First-principles data

- antipolar orthorhombic (Pbca) Hf0.5Zr0.5O2 with Ce on 3.12% of the cation sites, stress-free, one quasi-random Zr16Hf15CeO64 cell: HSE06 on r2SCAN+rVV10 geometries (remark: not checked against measurements) calculated bandgap (counting any defect levels) 4.16 eV
- (La,Ce):Hf0.5Zr0.5O2, tetragonal P42/nmc, 6.25% La plus 3.12% Ce cation-site substitution with compensating vacancies on 1.56% of O sites, σ = 0, single SQS configuration, Zr15Hf14La2CeO63: DFT-LDA (remark: not checked against measurements) calculated bandgap (counting any defect levels) 2.08 eV
- P21/c ZrO2 co-doped with 12.5% Gd and 6.25% Si on the cation sublattice, charge-compensated by vacancies on 3.12% of O sites, σ = 0, single SQS configuration, Zr26Gd4Si2O62: HSE06 hybrid DFT (remark: not checked against measurements; 4f levels left out) calculated bandgap (counting any defect levels) 5.31 eV
- O-deficient t-Hf0.25Zr0.75O2 (P42/nmc) with 1.56% of O sites vacant and uncompensated, σ = 0, single SQS configuration, Zr24Hf8O63: HSE06 hybrid DFT (remark: not checked against measurements) calculated bandgap (counting any defect levels) 2.29 eV
- ZrO2 with the monoclinic P21/c structure, Sb acceptors on 6.25% of the cation sublattice, O-site vacancies (1.56%) providing charge compensation, σ = 0, single SQS configuration, Zr30Sb2O63: r2SCAN meta-GGA (remark: not checked against measurements) calculated bandgap (counting any defect levels) 2.38 eV
- antipolar Pbca phase of Hf0.5Zr0.5O2 with 12.5% cation-site La and 6.25% anion-site F substitution, σ = 0, single SQS configuration, Hf14Zr14La4O60F4: r2SCAN+rVV10 (remark: not checked against measurements) calculated bandgap (counting any defect levels) 4.35 eV
- HfO2:Cd (Pca2₁, 3.12% cation-site substitution, 1.56% of O sites vacant for charge balance), σ = 0, single SQS configuration, Hf31CdO63: r2SCAN+rVV10 (remark: not checked against measurements) calculated bandgap (counting any defect levels) 3.60 eV
- HfO2 with the monoclinic P21/c structure, Nd acceptors on 6.25% of the cation sublattice, O-site vacancies (1.56%) providing charge compensation, ε_xx = ε_yy = -2% referred to the polar phase's (001) plane, this phase's own lowest-energy orientation, one SQS realization, Hf30Nd2O63: DFT-LDA (remark: not checked against measurements; 4f levels left out) calculated bandgap (counting any defect levels) 3.51 eV
- SrHfO3 perovskite with 1 Mg on Hf sites and 1 oxygen vacancy per 8 f.u., lowest-energy config. found, stress σ = 0, s.g. P1: DD-PBE0 on r2SCAN+rVV10 geometries (remark: not checked against measurements) calculated bandgap 5.03 eV
- rock salt AlN with compensating vacancies on 4.17% of the cation sites and compensating vacancies on 4.17% of the N sites, Al46N46 periodic cell, no epitaxial constraint, relaxed lattice: HSE06 on r2SCAN+rVV10 geometries (remark: this method missed its lab check) calculated bandgap (counting any defect levels) 2.40 eV
- ZrO2 with the monoclinic P21/c structure, Y acceptors on 12.5% of the cation sublattice, O-site vacancies (3.12%) providing charge compensation, σ = 0, single SQS configuration, Zr28Y4O62: r2SCAN+rVV10 (remark: not checked against measurements) calculated bandgap (counting any defect levels) 3.96 eV
- wurtzite-type AlN with lanthanum on 8.33% of the cation sites, filling adjoining basal planes sequentially, Al44La4N48 cell at zero stress, most favorable ferroelectric switching path found without constraints in 48 formula units: HSE06 on r2SCAN+rVV10 geometries calculated bandgap (at the transition state) 3.57 eV